Computed values

Calculations on Ir(CH$_{2}$CHCH$_{2}$)(CO)* → Ir(CH$_{2}$CHCH$_{2}$)* + CO* on Ir(111) with rev-vdW-DF2 yield a stretched Ir-C bond length in the TS geometry (bond breaking) of 2.68 Å, a rigid-slab imaginary frequency at the first-order saddle point, given as a positive number of 64 cm-1, a transition-state net Bader charge of the adsorbate of 0.05 e and a ZPVE correction to the forward barrier height of -0.01 eV.